Computed values

Within vdW-DF-C09, HfPt2S3Se3 (P3m1) (remark: doubtful: the gap is so narrow that the bands may be crossed or inverted) is found to have a theoretical lowest direct bandgap of 0.769 eV. Within DFT (LDA), dimorphite (As4S3) (Pnma) (-0.5% biaxial strain in the (001) plane) is found to have a theoretical lowest direct bandgap of 2.017 eV. rhombohedral Be2Zn2STe3 (R3m) was studied in DFT-HSE06, where its theoretical lowest direct bandgap equals 1.685 eV. Within HSE06+D3, monoclinic C2ZnN2Te2 (C2/m) (external pressure of 0.5 GPa) is found to have a theoretical lowest direct bandgap of 2.206 eV. Within mBEEF, Al3BNP3 (Cm) (-2% biaxial strain in the (010) plane) is found to have a theoretical lowest direct bandgap of 0.974 eV. Within DFT-HSE06, trigonal Mg3Zn3Se5Te (P3m1) is found to have a theoretical lowest direct bandgap of 1.691 eV and a directionally averaged hole effective mass (harmonic mean) of 0.345 m0. Within HSE06+D3(BJ), hexagonal InAl3Se4 (P63mc) is found to have a theoretical lowest direct bandgap of 2.397 eV and a median photon energy of the optical transitions of 5.831 eV. monoclinic Cd4HgS4Te (Cm) ((001) in-plane biaxial strain of +1.6%, no out-of-plane cell relaxation) was studied in DFT-HSE06, where its theoretical lowest direct bandgap equals 0.987 eV and its mean in-plane stress (negative in compression) equals 1.802 GPa. Within HISS, orthorhombic Ga5Sb2AsS3 (Pmm2) is found to have a theoretical lowest direct bandgap of 1.269 eV. triclinic BaLi2GeSSe3 (P1) was studied in evGW0@r²SCAN, where its theoretical lowest direct bandgap equals 3.304 eV. Within DFT (LDA), cubic Sr2BiTaO6 (Fm-3m) is found to have a theoretical lowest direct bandgap of 2.147 eV. Within HSE06+D3(BJ), monoclinic C8H8I4 (P21/c) (under uniaxial strain of +3% in the [010] direction, other dimensions fixed) is found to have a theoretical lowest direct bandgap of 3.607 eV and a directionally averaged hole effective mass (harmonic mean) of 1.303 m0.